Hg3Bi2 (space group P-3m1) by PET-OMAD-S (machine-learned potential) (remark: doubtful: it relaxed to a cell whose proportions differ from the given one's by over 8%) → stiffness matrix element C44 12.83 GPa
LiAgIn2S4 (space group I-4, no. 82) by PET-OMAD-S (machine-learned potential) → stiffness matrix element C44 24.40 GPa
Nb5S4 (space group I4/m) by PET-OMat-S (machine-learned potential) → stiffness matrix element C44 85.07 GPa, ν_VRH 0.266, longitudinal wave speed c_L in a polycrystal 6.211 km s⁻¹, speed of sound (shear waves, polycrystal) 3.510 km s⁻¹, θ_D^el 447.4 K
ScAl2F9 (space group P4/mmm, no. 123) by PET-MAD-S 1.6+D3(BJ) (machine-learned potential) → stiffness matrix element C44 32.95 GPa, ν_VRH 0.275, longitudinal wave speed c_L in a polycrystal 8.405 km s⁻¹, speed of sound (shear waves, polycrystal) 4.684 km s⁻¹, θ_D^el 654.8 K